Calculated properties

crystal, space group, system, theory, result
Ca3AsCl3, "Pm-3m, No. 221", -, DFT-PBEsol, Poisson's ratio (Voigt–Reuss–Hill average) 0.230; longitudinal wave velocity of the polycrystalline aggregate 5.336 km/s; transverse elastic wave velocity in the polycrystal 3.162 km/s; Debye temperature derived from elastic moduli 350.4 K
silicon(IV) oxide (SiO2), "Ima2, No. 46", "-3.6% biaxial strain in (001), no Poisson relaxation", DFT-PBEsol, ΔE vs. the undeformed cell 15.23 meV per atom; average of the two in-plane principal stresses (tension taken as positive) -3.272 GPa
InGaSeTe, "P4mm, No. 99", -, DFT-PBEsol, mean atomic volume 23.1 Å^3/atom
LaScMn2O6, P-3m1, on the lattice of LuScMn2O6, DFT-PBE, total magnetic moment per atom 0.79 μB/atom